At the PW6B95-D3(BJ)//ωB97X-D3(BJ) level, the gas-phase RuO(CH3)2F2 + Al(CH3)3 ligand-exchange product complex before dissociation into RuO(CH3)3F and Al(CH3)2F (singlet) (remark: not checked against measurements) shows an enthalpy relative to the separated reactants at 298 K of -280.7 kJ/mol. At the PBE0-D3(BJ)//ωB97X-D3(BJ) level, the reactant complex of the gas-phase oxidative addition RuH2(PF3)3 + CH3CH2I → RuH2(C2H5)I(PF3)3 (singlet) (remark: not checked against measurements) shows an enthalpy relative to the separated reactants at 298 K of -113.3 kJ/mol. According to r2SCAN-D4//ωB97X-D3(BJ), the post-reaction complex of the gas-phase protolysis SiH2I2 + CH3C(O)OH → SiH2IOC(CH3)(O) + HI (singlet) (remark: not checked against measurements) has an enthalpy relative to the separated reactants at 298 K of -18.3 kJ/mol. According to r2SCAN-D4//ωB97X-D3(BJ), the reactant complex of the gas-phase protolysis TiI4 + PH3 → Ti(PH2)I3 + HI (singlet) (remark: not checked against measurements) has an enthalpy relative to the separated reactants at 298 K of -23.5 kJ/mol. According to r2SCAN-D4//ωB97X-D3(BJ), the encounter complex for gas-phase conversion of Ga(CH3)2F and Al(CH3)3 into Ga(CH3)3 and Al(CH3)2F by ligand exchange (singlet) (remark: not checked against measurements) has an enthalpy relative to the separated reactants at 298 K of -63.0 kJ/mol. At the r2SCAN-D4//ωB97X-D3(BJ) level, the reactant complex of the gas-phase ligand exchange Mo((CH3)3CN)2Cl2 + BH3 → MoH((CH3)3CN)2Cl + BH2Cl (singlet) (remark: not checked against measurements) shows an enthalpy relative to the separated reactants at 298 K of -134.1 kJ/mol. At the r2SCAN-D4//ωB97X-D3(BJ) level, an intermediate of the gas-phase silylation Rh(Me-amd)(CO)2 + Si2H6 → Rh(SiH3)(CO)2 + SiH3N(C(CH3)(NCH3))(CH3) (singlet, whose only reacting bonds are the old Rh-N and the new Rh-Si; Me-amd: N,N'-dimethylacetamidinate) (remark: not checked against measurements) shows an enthalpy relative to the separated reactants at 298 K of -58.7 kJ/mol. According to r2SCAN-D4//ωB97X-D3(BJ), the reactant complex of the gas-phase oxidative addition Ir(C2H4)Cp + N2H4 → Ir(C2H4)(NH2)2Cp (singlet) (remark: not checked against measurements) has an enthalpy relative to the separated reactants at 298 K of -136.4 kJ/mol. According to PBE0-D3(BJ)//ωB97X-D3(BJ), an intermediate of the gas-phase ligand exchange TaH2F3 + BH3 → TaH3F2 + BH2F (singlet, with both the old and the new bonds) (remark: not checked against measurements) has an enthalpy relative to the separated reactants at 298 K of -90.2 kJ/mol. At the r2SCAN-D4//ωB97X-D3(BJ) level, the product complex of the gas-phase protolysis ScCl3 + HBr → ScBrCl2 + HCl (singlet) (remark: not checked against measurements) shows an enthalpy relative to the separated reactants at 298 K of -60.7 kJ/mol. At the PBE0-D3(BJ)//ωB97X-D3(BJ) level, the product complex of the gas-phase abstraction VCl4 + CH3 → VCl3 + CH3Cl (triplet) (remark: not checked against measurements) shows an enthalpy relative to the separated reactants at 298 K of -150.2 kJ/mol. At the r2SCAN-D4//ωB97X-D3(BJ) level, the reactant complex of the gas-phase abstraction Ir(MeCp)(chd) + O → Ir(cyclo[CH2CHCHCHCHCH])(MeCp) + OH (triplet; chd: 1,3-cyclohexadiene) (remark: not checked against measurements) shows an enthalpy relative to the separated reactants at 298 K of -227.9 kJ/mol.